DFT results

1. free-standing 8-cation-layer film of hexagonal P-3m1 La2O3 with (11-20) faces, indices for (a, b, c) = (3.9, 3.9, 6.1) Å, 4 H2O(ads) per 41 Å² on each side: r²SCAN+rVV10 (remark: not checked against measurements; some molecules are loosely bound and turn easily; sensitive to the arrangement of H) mean bond length in cation layer 1 (counted from the face with the higher vacuum level) 2.448 Å, mean bond length in cation layer 2 (counted from the face with the higher vacuum level) 2.443 Å, mean bond length in cation layer 3 (counted from the face with the higher vacuum level) 2.446 Å, mean bond length in cation layer 4 (counted from the face with the higher vacuum level) 2.451 Å, mean bond length in cation layer 5 (counted from the face with the higher vacuum level) 2.452 Å, mean bond length in cation layer 6 (counted from the face with the higher vacuum level) 2.445 Å